Computed values

C13H6F3I2N [P212121]
functional: DFT-LDA
reciprocal of the direction-averaged inverse hole effective mass: 1.693 mₑ

TiO2(B) [C2/m], +2.25% shear strain between [001] and [010]
functional: GFN1-xTB (tight binding)
remark: doubtful
reciprocal of the direction-averaged inverse hole effective mass: 2.769 mₑ
measured: unstrained TiO2 (anatase, I41/amd): hole mass 0.8 m_e (298 K)

LiCaCl3 [Cmc21]
functional: vdW-DF-C09
remark: doubtful
reciprocal of the direction-averaged inverse hole effective mass: 2.442 mₑ

Cs2K2ZrSe4 [C222]
functional: GGA-PBEsol
remark: doubtful
reciprocal of the direction-averaged inverse hole effective mass: 4.912 mₑ

Zn2MoO4 [C2/c]
functional: r2SCAN meta-GGA
remark: doubtful: the cell may not be fully relaxed
reciprocal of the direction-averaged inverse hole effective mass: 0.367 mₑ

La2PbI2 [R-3m], -1% biaxial strain in the (001) plane
functional: r2SCAN+rVV10
reciprocal of the direction-averaged inverse hole effective mass: 0.628 mₑ
strain energy: 1.469 meV/atom
average in-plane stress (σxx + σyy)/2 (tensile > 0): -0.577 GPa

In6WO12 [R-3], on the lattice of Tl6WO12
functional: r2SCAN meta-GGA
reciprocal of the direction-averaged inverse hole effective mass: 4.409 mₑ

NaAgZn2F6 [P4/mmm]
functional: SG4
reciprocal of the direction-averaged inverse hole effective mass: 1.190 mₑ

ordered Ga0.625Al0.375As [Amm2]
functional: r2SCAN meta-GGA
reciprocal of the direction-averaged inverse hole effective mass: 0.177 mₑ

InAl3P2SbAs [Cm]
functional: optPBE-vdW
reciprocal of the direction-averaged inverse hole effective mass: 0.236 mₑ

MgLa2SiSe6 [R-3]
functional: r2SCAN meta-GGA
reciprocal of the direction-averaged inverse hole effective mass: 0.456 mₑ
C11: 90.49 GPa
C13: 20.90 GPa
C33: 50.07 GPa
C44: 2.74 GPa

C4H9N7 [P21/m], at 8 GPa
functional: PBEsol+D3
remark: doubtful
reciprocal of the direction-averaged inverse hole effective mass: 4.726 mₑ

Ga2SeTe2 [Imm2], +0.75% uniaxial strain along [100]
functional: HSE06 hybrid DFT
remark: doubtful
reciprocal of the direction-averaged inverse hole effective mass: 0.429 mₑ

CsLaOTe [R3m]
functional: r2SCAN meta-GGA
remark: doubtful
reciprocal of the direction-averaged inverse hole effective mass: 0.523 mₑ

CuVF6 [R-3]
functional: r2SCAN meta-GGA
remark: doubtful
reciprocal of the direction-averaged inverse hole effective mass: 1.223 mₑ

α-CuGaO2, +1.5% uniaxial strain along [11-20], other dimensions held
functional: AM05
remark: doubtful
reciprocal of the direction-averaged inverse hole effective mass: 1.114 mₑ

Cs3K3H4F2 [C2]
functional: r2SCAN meta-GGA
remark: doubtful
reciprocal of the direction-averaged inverse hole effective mass: 1.393 mₑ

CuC2N3 [Pnma], at 8 GPa
functional: r2SCAN meta-GGA
reciprocal of the direction-averaged inverse hole effective mass: 2.471 mₑ

Föppl-structure LiO
functional: AM05
reciprocal of the direction-averaged inverse hole effective mass: 3.009 mₑ

Mo2VReTe8 [Imm2], +1% biaxial strain in the (010) plane
functional: rev-vdW-DF2
reciprocal of the direction-averaged inverse hole effective mass: 1.645 mₑ
strain energy: 2.224 meV/atom
average in-plane stress (σxx + σyy)/2 (tensile > 0): 1.430 GPa

Cu2MoTe4 [I-42m]
functional: DFT-LDA
remark: doubtful: the gap is so narrow that the bands may be inverted
reciprocal of the direction-averaged inverse hole effective mass: 0.386 mₑ

CH7Al3O [P-1], on the lattice of CH7Ga3O
functional: DFT-LDA
reciprocal of the direction-averaged inverse hole effective mass: 0.962 mₑ

α-GeSe, -0.75% uniaxial strain along [010]
functional: r2SCAN+rVV10
reciprocal of the direction-averaged inverse hole effective mass: 0.984 mₑ
strain energy: 0.169 meV/atom
uniaxial tensile stress (negative in compression): -0.419 GPa

BeSc2SiN4 [I-42m], on the lattice of BeAl2SiN4
functional: r2SCAN meta-GGA
reciprocal of the direction-averaged inverse hole effective mass: 1.300 mₑ
C11: 346.6 GPa
C12: 312.5 GPa
C13: 320.5 GPa
C33: 372.8 GPa

YAuSnS3 [Cmcm], +1.5% biaxial strain in the (001) plane, other dimensions held
functional: r2SCAN meta-GGA
reciprocal of the direction-averaged inverse hole effective mass: 0.379 mₑ
strain energy: 3.021 meV/atom
average in-plane stress (σxx + σyy)/2 (tensile > 0): 1.351 GPa

Ba2AuO2Br [R-3m]
functional: DFT-LDA
remark: doubtful
reciprocal of the direction-averaged inverse hole effective mass: 4.177 mₑ

Pb4Sn3S7 [Imm2]
functional: HSE06 hybrid DFT
remark: doubtful: the gap is so narrow that the bands may be inverted
reciprocal of the direction-averaged inverse hole effective mass: 0.086 mₑ

LiClF6 [R-3]
functional: DFT-LDA
remark: doubtful: it relaxed to a cell whose proportions differ from the given one's by over 8%
reciprocal of the direction-averaged inverse hole effective mass: 3.259 mₑ

CsClF2 [R-3m]
functional: HLE17
remark: doubtful
reciprocal of the direction-averaged inverse hole effective mass: 5.976 mₑ

Al4ZrGeS10 [Amm2], +0.5% biaxial strain in the (100) plane
functional: TASK
reciprocal of the direction-averaged inverse hole effective mass: 0.564 mₑ

α-BeCl2 [Ibam]
functional: LDA+SOC
reciprocal of the direction-averaged inverse hole effective mass: 2.829 mₑ

NaGaCl3Br [Cm], Cm order with 44% unlike pairs
functional: r2SCAN meta-GGA
remark: doubtful
reciprocal of the direction-averaged inverse hole effective mass: 2.093 mₑ